Simulation summary

## SnHf3Ge2Si2O16 [P1]
MACE-MPA-0 (machine-learned potential) results
bulk modulus: 14 GPa

## In4AlGaN6 [Cm]
r2SCAN+D3(BJ)-ATM results
bulk modulus: 161 GPa

## iron nickel arsenide (FeNiAs4) [R-3m]
PET-OMat-S (machine-learned potential) results
bulk modulus: 127 GPa

## cobalt nickel titanium oxide (CoNiTi2O6) [R3]
CHGNet 0.3.0 (machine-learned potential) results
remark: not the ground state
bulk modulus: 129 GPa

## tantalum molybdenum sulfide (TaMo3S8) [P-6m2]
GFN1-xTB (tight binding) results
remark: doubtful: it relaxed to a cell whose proportions differ from the given one's by over 8%
bulk modulus: 56 GPa

## zirconium tin sulfide (ZrSnS4) [P2/m]
PET-OMat-S+D3(BJ) (machine-learned potential) results
bulk modulus: 40 GPa

## RuPtGeSi [P21]
PBE results
bulk modulus: 189 GPa

## indium aluminum gallium nitride (In2AlGa3N6) [Cm]
PET-OMat-S+D3(BJ) (machine-learned potential) results
bulk modulus: 159 GPa

## Zn6SeSTe4 [C2]
PET-MAD-S 1.6 (machine-learned potential) results
bulk modulus: 52 GPa

## ordered In0.5Ga0.5AlO3 [Cm]
MACE-MPA-0+D3(BJ) (machine-learned potential) results
bulk modulus: 158 GPa

## ordered Sn0.125Ge0.25Si0.625 [Pm]
MACE-MPA-0 (machine-learned potential) results
bulk modulus: 75 GPa

## HfZr2N3 [P-3m1]
MACE-MPA-0 (machine-learned potential) results
bulk modulus: 259 GPa